Calculated properties

compound, case, method, remark, result
gaseous AlClBr2, name: dibromochloroaluminium, binary-encounter-Bethe (BEB) theory on G0W0 levels//ωB97X-D3(BJ), not checked against measurements, incident electron energy at maximum ionization cross section 62 eV
non-crystalline In–Ga–Zn oxide with [In]:[Ga]:[Zn] = 3:1:2, "O atom (bonded to 3 Zn; to 1 Ga and 3 Zn without the defect; 3.31 Å from the defect) at interstitial H (charge -1; as a hydroxyl; nearest metals Ga at 2.3 Å, Zn at 2.6 Å, In at 2.7 Å, Ga at 2.8 Å and In at 2.8 Å)", DFT (r2SCAN), "not checked against measurements; a learned potential made the glass; it may ionize in a larger cell; metals trap two of the electrons, and in HSE06 such forms are almost never as stable as charge +1; without the cell's charged background, about 0.2 eV higher per unit of positive charge; with the core hole its sign may differ", "initial-state O 1s core-level binding energy shift relative to the O average in the defect-free film -0.80 eV; O 1s binding energy shift without final-state effects, relative to the same atom in the absence of the defect -1.24 eV"
the reaction RuCl2(CO)3* + BH2* → RuCl(CO)3* + BH2Cl* on Ru(0001), -, harmonic transition-state theory on rev-vdW-DF2, "this method missed its lab check on barriers; a ligand is bound by another atom than usual; only an estimate, as no saddle converged", log10 of the reverse reaction rate per site in s⁻¹ at unit coverages and 300 °C 5.8
non-crystalline In–Ga–Zn oxide with [In]:[Ga]:[Zn] = 10:1:1, "O atom (neighbours Ga at 1.88 Å (which has 4 O), Zn at 1.97 Å (4 O), In at 2.22 Å (5 O), In at 2.33 Å (5 O); 2.85 Å from the defect) at interstitial H (charge -1; as H on metal; nearest metals In at 1.8 Å, Zn at 2.7 Å, In at 2.9 Å, In at 3.3 Å and Ga at 3.3 Å)", HSE06 on r2SCAN geometries, such values missed their lab check; a learned potential made the glass; the structure isn't a minimum in HSE06; usually not the lowest form at this charge, electric quadrupole coupling constant C_Q of the O-17 nucleus -2.74 MHz; electric-field-gradient (EFG) asymmetry η 0.32
Ir(CH2CHCHCH2)Cp adsorbed on Ir(111) precovered with 5.6 CO per nm², simulation cell of 1.61 nm² in the surface plane, optB88-vdW//rev-vdW-DF2, the same calculation in rev-vdW-DF2 missed its lab check on clean surfaces, formation energy (against Ir(CH2CHCHCH2)Cp(g)) -1.20 eV; shift in adsorption energy vs. the clean surface (positive if weaker) -0.13 eV
"hydrogen interstitial (H_i) in low-density amorphous InGaZnO₄, density 4.75 g/cc", -, DD-PBE0 + transition-state theory with r2SCAN prefactors, "a learned potential made the glass; the activation energy is too high, to judge by measurements", "σEa of the defect diffusion coefficient over samples, charge +1, 100 to 400 °C 0.27 eV"
otherwise clean GaAs(001)-β2(2×4) surface, "reaction C2H5* + H* → C2H6(g) (recombinative desorption) at a threefold atom at the trench's edge and the dimer atom that it bears (Ga-C2H5 and As-H), 2.55 nm² slab cell", transition-state theory on ωB97M-V//r2SCAN+rVV10, r2SCAN+rVV10 missed its lab check on barriers; a higher saddle may lie on the way; the surface rearranged as it relaxed, log10[k(400 °C)/s⁻¹] -1.6; log10[k(550 °C)/s⁻¹] 1.1; log10[k(700 °C)/s⁻¹] 2.9
"(Be, Si)-codoped w-AlN with Be on 16.7% and Si on 16.7% of cation sites", "unstressed, one Al₃₂Be₈Si₈N₄₈ SQS, uniform polarity inversion across the flat-layer hexagonal state", DFT (r2SCAN), not checked against measurements, "ferroelectric switching energy barrier 315.3 meV per formula unit; energy of the switched state relative to the initial state, with the dopant sites unchanged 0.1 meV per formula unit; switched charge density along c divided by two (Ps) 141.9 μC cm⁻²"
SiH₂CH₃ adsorbed on silicon-terminated Mo₃Si(110) after deposition of 8.9 at./nm² of silicon, simulation cell of 1.35 nm² in the surface plane, optB88-vdW//rev-vdW-DF2, the same calculation in rev-vdW-DF2 missed its lab check on clean surfaces, "ΔEf (vs. CH₄(g), SiH₄(g), H₂(g)) -0.64 eV; shift in adsorption energy vs. the clean surface (positive if weaker) 0.26 eV"
homogeneous gas reaction in which HfCl₄ and SiF₄ swap ligands to yield HfCl₃F and SiClF₃, -, transition-state theory with Eckart tunneling on ωB97M-V//ωB97X-D3(BJ), "not checked against measurements; part of the path wasn't followed, so the barrier may be higher", log10 of the reaction efficiency k/k_coll at 100 °C in the high-pressure limit -13.3; log10 of the reaction efficiency k/k_coll at 200 °C in the high-pressure limit -11.4; log10 of the reaction efficiency k/k_coll at 300 °C in the high-pressure limit -10.2; log10 of the reaction efficiency k/k_coll at 400 °C in the high-pressure limit -9.3
Ge dangling bond (backed by two Si and one Ge) with N in place of the Ge near the interface of SiO2 on relaxed Si0.75Ge0.25(001), 0.9 angstroms inside the Si₀.₇₅Ge₀.₂₅ from interface 1, hybrid DFT (HSE06), one site in one model; not checked against measurements, passivation reaction energy (negative if exothermic) exchanging atoms with N2 molecules and Ge (Fermi level at mid-gap of Si0.75Ge0.25) -0.59 eV
non-crystalline In–Ga–Zn oxide with [In]:[Ga]:[Zn] = 2:3:1, "Zn atom (neighbours O at 1.89, 1.94, 1.96 and 2.34 Å; nearest metal Ga at 2.89 Å), sample 3, generated by quenching, no defect introduced", LAK ΔSCF on r2SCAN geometries, not checked against measurements; a learned potential made the glass, Zn 2p core-level binding energy shift relative to the Zn average in the defect-free film -0.24 eV
gaseous Si(CF3)F, name: fluoro(trifluoromethyl)silicon, binary-encounter-Bethe (BEB) theory on G0W0 levels//ωB97X-D3(BJ), not checked against measurements, total electron-impact ionization cross section at 100 eV 8.98 Å²; total electron-impact ionization cross section at 200 eV 8.02 Å²; total electron-impact ionization cross section at 500 eV 5.20 Å²; total electron-impact ionization cross section at 1000 eV 3.29 Å²
O vacancy near the interface of nitrided SiO2 on 4H-SiC(11-20), "distance to interface 1 = 0.6 Å, in a-SiO₂, Si coordination number 2", hybrid DFT (HSE06), one site in one model; a metastable level; this method missed its lab check, fixed-geometry +2 → +1 level above the valence-band edge of 4H-SiC 1.67 eV; lattice relaxation energy following the vertical +2 → +1 transition 1.34 eV; configuration-coordinate difference ΔQ between the +2 and +1 charge states 3.9 amu^½ Å
In-Zn-O in the amorphous phase (In:Zn at. ratio 2:1), "O atom (bonded to 2 In and 2 Zn; 3.92 Å from the defect) at interstitial H (charge -1; as a hydroxyl; nearest metals Zn at 2.4 Å, Zn at 2.6 Å, In at 2.7 Å, In at 2.8 Å and In at 2.8 Å)", LAK on r2SCAN geometries, "such values missed their lab check; a learned potential made the glass; it may ionize in a larger cell; metals trap two of the electrons, and in HSE06 such forms are almost never as stable as charge +1", electric quadrupole coupling constant C_Q of the O-17 nucleus 4.15 MHz
Sn on Zn's site near the interface of amorphous Al2O3 on ZnO(11-20), 2.3 angstroms inside the ZnO from interface 1, hybrid DFT (HSE06), one site in one model; shallow levels aren't counted, stable charge state q for EF anywhere in the ZnO band gap 2 e